{"compound": "α-Al2O3", "space_group": "R-3c", "system": "F on O's site next to Zn on Al's site, charge -1, spin 1/2, about C1 symmetry", "method": "DFT-HSE06", "remark": "this charge is never the stable one", "net spin on all the Al atoms [electrons]": 0.27, "net spin on all the F atoms [electrons]": 0.15, "net spin on all the O atoms [electrons]": 0.35, "net spin on all the Zn atoms [electrons]": 0.22}
{"compound": "AlN (aluminum nitride)", "system": "Mg on the Al site neighboring a vacancy on the Al sublattice, charge -1, spin 3/2, about Cs symmetry", "method": "DFT-HSE06", "net spin on all the Al atoms [electrons]": 0.02, "net spin on all the Mg atoms [electrons]": 0.00, "net spin on all the N atoms [electrons]": 2.98}